Simulation summary

* bare (100)-oriented copper surface, surface Cu atom (bonded to 8 Cu, and to Cl of the adsorbate; 0.1 Å above the adsorbate-free surface's top heavy atom; one of 4 alike) beside adsorbed atomic Cl, at a coverage of 0.99/nm²: r2SCAN+rVV10 shortest Cu–Cu bond 2.47 Å, maximum bond distance r<sub>max</sub>(Cu–Cu) 2.58 Å, distance from surface Cu to the bonded Cl atom of the adsorbate 2.45 Å